Computed values

* CF2 adsorbed on GaN(0001), with three F for every four top Ga atoms, coverage 0.95 per nm², intact: RPBE-D3//r²SCAN+rVV10 (remark: not checked against measurements; the slab has an unscreened polarization field; a bond of the surface opens) Ead (negative values indicate attraction to the surface) -1.07 eV
* N2O on the (110) surface of molybdenum precovered with 2.7 CH2CHCH2 species per nm², 1.12 nm² cell: r²SCAN+rVV10//rev-vdW-DF2 (remark: the same calculation in rev-vdW-DF2 missed its lab check on clean surfaces; an adsorbed state may be short-lived; it may split as it lands) adsorption energy, with more negative values meaning stronger binding -3.45 eV
* AlH3(N(CH3)3) adsorbate on Ru(0001) predosed with 5.9 Cl per square nanometre, 1.02 nm² cell: rev-vdW-DF2 (remark: this method missed its lab check on clean surfaces) adsorption energy, with more negative values meaning stronger binding -3.48 eV
* adsorbed (CH3)2NNH2 on Me-amd-precovered (2.5 nm⁻²) Rh(111), 1.57 nm² cell, Me-amd: N,N'-dimethylacetamidinate: optB88-vdW//rev-vdW-DF2 (remark: the same calculation in rev-vdW-DF2 missed its lab check on clean surfaces) adsorption energy, with more negative values meaning stronger binding -1.12 eV
* H2O adsorbed on Ir(211) precovered with 1.8 CH2CHCH2 per nm², 1.09 nm² cell: rev-vdW-DF2 (remark: this method missed its lab check on clean surfaces) adsorption energy, with more negative values meaning stronger binding -0.57 eV, adsorption energy relative to that on the clean surface (positive = destabilized) 0.15 eV
* CH3CH(CH3)NCCH2 adsorbed on Al/Cu-terminated η2-CuAl(001) (axes b < c < a): optB88-vdW//rev-vdW-DF2 (remark: the same calculation in rev-vdW-DF2 missed its lab check) adsorption energy, with more negative values meaning stronger binding -2.86 eV, E_f [CH4(g)/NH3(g)/H2(g) reference] 3.22 eV
* SiH3(NMe2) adsorbed on β-Si3N4(0001) with 6.0 Cl and 6.0 NH per nm², coverage 0.67 per nm², intact: ωB97M-V//r²SCAN+rVV10 (remark: not checked against measurements) Ead (negative values indicate attraction to the surface) -0.37 eV
* SiH4* on Si-terminated tetragonal MoSi2(112) with F* preadsorbed at 16.9 nm⁻², 1.24 nm² cell: r²SCAN+rVV10//rev-vdW-DF2 (remark: the same calculation in rev-vdW-DF2 missed its lab check on clean surfaces; the surface itself rearranges; the layer has a lower arrangement that the search missed; may include a further rebuilding of the surface) adsorption energy, with more negative values meaning stronger binding -0.25 eV, adsorption energy relative to that on the clean surface (positive = destabilized) -0.03 eV
* WCl5* on Si-terminated tetragonal WSi2(112) with I* preadsorbed at 5.6 nm⁻², 1.24 nm² cell: r²SCAN+rVV10//rev-vdW-DF2 (remark: the same calculation in rev-vdW-DF2 missed its lab check on clean surfaces; the surface itself rearranges; the layer rearranges into a higher form than its reference, and a lower one may exist; the layer has a lower arrangement that the search missed; may include a further rebuilding of the surface) adsorption energy, with more negative values meaning stronger binding -0.73 eV
* adsorbed Al(CH3)2Cl on the aluminum-terminated (100) surface of RuAl already bearing 11.2 CO per square nanometer, 1.07 nm² cell: RPBE//rev-vdW-DF2 (remark: the same calculation in rev-vdW-DF2 missed its lab check on clean surfaces) adsorption energy, with more negative values meaning stronger binding 0.13 eV
* SiF4 adsorbed on bare β-Ga2O3(010), coverage 0.73 per nm², intact: r²SCAN+rVV10 (remark: not checked against measurements; the surface is metastable, as it has a lower form; at best metastable, as a reacted form is lower in r2SCAN+rVV10) Ead (negative values indicate attraction to the surface) -2.26 eV
* PH3 adsorbed on bare tetragonal W2N(001), of the β-Mo2N type, coverage 0.68 per nm², intact: rev-vdW-DF2 (remark: the same calculation in r2SCAN+rVV10 missed its lab check; the surface is metastable, as it has a lower form; at best metastable, as a reacted form is lower in r2SCAN+rVV10) Ead (negative values indicate attraction to the surface) -1.44 eV